Simulation summary

formula, symmetry, method, result
MoSnNa2N4, No. 82, r²SCAN, shear modulus (Hill average) 34.55 GPa; Young's modulus (Hill average) 89.59 GPa; elastic constant C11 122.2 GPa; elastic constant C12 39.53 GPa; elastic constant C13 62.00 GPa
CuAg6, No. 148, MACE-MPA-0 (machine-learned potential), shear modulus (Hill average) 24.56 GPa; Young's modulus (Hill average) 67.32 GPa; elastic constant C11 131.5 GPa; elastic constant C12 69.77 GPa; elastic constant C13 59.23 GPa; elastic constant C33 141.7 GPa